DFT results

compound	space group	method	remark	result
TiP₂S₆	Fdd2	r2SCAN+rVV10	-	second-order elastic constant C11 17.7 GPa; second-order elastic constant C12 9.4 GPa; second-order elastic constant C13 3.3 GPa; second-order elastic constant C22 23.6 GPa; second-order elastic constant C23 15.5 GPa; second-order elastic constant C33 57.6 GPa
monoclinic Al₁₃Co₄	C2/m	DFT-r2SCAN	-	second-order elastic constant C46 -4.9 GPa
ScCuBaTeSe₂	Cmcm	r2SCAN+rVV10	elastically unstable	second-order elastic constant C44 -12.7 GPa; second-order elastic constant C55 29.3 GPa; second-order elastic constant C66 41.2 GPa
Al₁₃In₃S₂₁	Cm	DFT-r2SCAN	-	second-order elastic constant C44 17.4 GPa; second-order elastic constant C55 17.5 GPa; second-order elastic constant C66 19.6 GPa; second-order elastic constant C15 -3.2 GPa; second-order elastic constant C25 2.5 GPa; second-order elastic constant C35 -3.2 GPa
barium cuprate (BaCuO₂)	P6₃/mmc	DFT-r2SCAN	-	second-order elastic constant C11 65.7 GPa; second-order elastic constant C12 36.5 GPa; second-order elastic constant C13 44.6 GPa; second-order elastic constant C33 112 GPa; second-order elastic constant C44 7.6 GPa
LiSiB₆	Cmce	DFT-r2SCAN	-	second-order elastic constant C11 371 GPa; second-order elastic constant C12 55.5 GPa; second-order elastic constant C13 52.5 GPa; second-order elastic constant C22 367 GPa; second-order elastic constant C23 46.8 GPa; second-order elastic constant C33 478 GPa
RhScSb₂	P3̄m1	DFT-r2SCAN	-	second-order elastic constant C11 156 GPa; second-order elastic constant C12 78.0 GPa; second-order elastic constant C13 79.5 GPa; second-order elastic constant C33 146 GPa; second-order elastic constant C44 71.1 GPa; second-order elastic constant C14 -2.0 GPa
AuIrMg₂	P4/mmm	DFT-r2SCAN	-	second-order elastic constant C11 172 GPa; second-order elastic constant C12 111 GPa; second-order elastic constant C13 88.6 GPa; second-order elastic constant C33 199 GPa; second-order elastic constant C44 77.3 GPa; second-order elastic constant C66 94.2 GPa